beta-Si3N4 (0001) surface, 6.0 NH2/nm² + 6.0 NH/nm², reaction N-HfCl2(NH2)* + NH3 → N-HfCl(NH2)2* + HCl (co-reactant's ligand exchange; following N-H* + HfCl4 → N-HfCl3* + HCl and then N-HfCl3* + NH3 → N-HfCl2(NH2)* + HCl; the grafted Hf is bonded to one N and three NH2 of the surface), 1.50 nm² surface cell by transition-state theory on ωB97M-V//r2SCAN+rVV10 (remark: r2SCAN+rVV10 missed its lab check on barriers; the products lie above the transition state) => log10 of the number of barrier crossings per second per free site from the gas at 1 Torr, 100 °C -6.4, log10 of the number of barrier crossings per second per free site from the gas at 1 Torr, 200 °C -4.6, log10 of the number of barrier crossings per second per free site from the gas at 1 Torr, 300 °C -3.4, log10 of the number of barrier crossings per second per free site from the gas at 1 Torr, 400 °C -2.5, base-10 logarithm of the rate constant (s⁻¹) at 100 °C, with an intermediate as the initial state -2.7, base-10 logarithm of the rate constant (s⁻¹) at 200 °C, with an intermediate as the initial state 0.6
the reaction CH3NCH2* → CH3NCH* + H* on Co/Si-terminated CoSi(100) by rev-vdW-DF2 (remark: not checked against measurements) => reaction energy E_rxn, non-interacting separate adsorbates 0.34 eV